Simulation summary

At the HSE level, tetragonal HgTaNi₂ (P4/mmm, No. 123) shows a theoretical band gap of 0.00 eV. According to M06-2X, Sr2AlNbO6 (Fm-3m) (-3% biaxial strain in the (001) plane) has a theoretical band gap of 7.90 eV.